A neutral P vacancy (site 2 of 2) in Li8P2BrCl [P2/m] (24-atom cell) was studied in r2SCAN+D3(BJ), where its theoretical widest gap near the Fermi level equals 0.510 eV and its theoretical gap between filled and empty levels equals 0.000 eV.